Simulation summary

[SOGGA11] Ba₄AuGa [P4/mmm, no. 123], Y_Ba center (next to 5 Ba and 4 Ga), substitution level 1/16 (remark: doubtful: it includes the strain energy of another functional's geometry): substitution energy = 0.16 eV
[rev-vdW-DF2] Ti₃Ta₄NbC₄ [P3m1, no. 156], Sc_Ti center (site 1 of 3), doped with 16.7% scandium: density of states within about 0.4 eV of the Fermi level = 0.683 states/eV per atom
[HSE03] CuZnBi [Cmcm, no. 63], two-dimensional (2D) nanosheet, 2-layer: computed band gap = 0.00 eV
[r2SCAN+D3(BJ)-ATM] Ga3N2P [Cm], S substituting for N (site 3 of 4), 1 in 12: computed widest gap near the Fermi level = 0.590 eV, computed gap between filled and empty levels = 0.000 eV
[GGA-PBEsol] La₂W₂O₉ [P-1, no. 2], Gd_La center (site 1 of 2), substitution level 1/4: computed widest gap near the Fermi level = 2.697 eV, computed gap between filled and empty levels = 2.697 eV
[r²SCAN] ordered GaP₀.₅Sb₀.₅(110) surface [I-42d, no. 122], film 4.1 angstroms in thickness: electron affinity = 3.68 eV
[GGA-PBEsol] SrIrGe2 [C2/c]: density of states within about 0.4 eV of the Fermi level = 0.475 states/eV per atom
[GGA-PBEsol] Sc₄SbP₂S [Cmmm, no. 65]: longitudinal speed of sound in a polycrystal = 6.431 km/s, transverse speed of sound in a polycrystal = 3.765 km/s, elastic Debye temperature = 463.4 K
[HSE] GeSi₆C(11-20) surface [R3m, no. 160], film 3.7 angstroms in thickness: ionization potential = 5.39 eV
[SOGGA] HfTa₅C₆ [P4/mmm, no. 123], Cl_C center (site 3 of 4), substitution level 1/24: density of states within about 0.4 eV of the Fermi level = 0.291 states/eV per atom
[rev-vdW-DF2] ordered Al₀.₅Ga₀.₅Te₀.₂₅Se₀.₂₅S₀.₅ [Cm, no. 8]: formation energy = -0.66 eV per atom
[HSE] Hf₃Zr₂C₂N₃ [C2/m, no. 12], Sn_Zr center, substitution level 1/6: density of states within about 0.4 eV of the Fermi level = 0.197 states/eV per atom